{"compound": "HfSiC2", "space_group": "P63mc", "system": "at 2.5 GPa", "method": "WC", "calculated smallest direct gap [eV]": 1.012}
{"compound": "monoclinic PbAg2SiSTe3", "space_group": "Cm", "method": "hybrid DFT (HSE06)", "calculated smallest direct gap [eV]": 1.809}
{"compound": "Sc2AlN3", "space_group": "I4/mmm", "system": "+2.25% uniaxial strain along [001]", "method": "hybrid DFT (HSE06)", "calculated smallest direct gap [eV]": 1.526, "energy relative to the unstrained cell [meV/atom]": 4.946, "uniaxial stress, positive in tension [GPa]": 6.602}
{"compound": "K2NiF4-type Rb2ZnF4", "space_group": "I4/mmm", "method": "N12-SX", "calculated smallest direct gap [eV]": 7.761}